First-principles data

We ran HSE06 on r2SCAN geometries on a Ga atom (bonded to 4 O; 2.69 Å from the defect) at interstitial H (charge -1; as a hydroxyl; nearest metals Zn at 2.5 Å, Ga at 2.7 Å, In at 2.9 Å, Ga at 3.3 Å and Ga at 3.6 Å) in a-InGaZnO4 (low density, 5.24 g/cc) (remark: such values missed their lab check; a learned potential made the glass; metals trap two of the electrons, and in HSE06 such forms are almost never as stable as charge +1; includes a lasting rearrangement of the glass) and found that its quadrupole coupling C_Q of ⁷¹Ga is 16.8 MHz.